Calculations on oxygen vacancy (V_O) in the vicinity of the SiO2/Si(001) interface (distance to interface 2 = 3.9 Å, in a-SiO2, Si coordination number 2) with TASK (remark: one site in one model; shallow levels aren't counted) yield a charge state of lowest formation energy over the whole Si band gap of 0.00 e.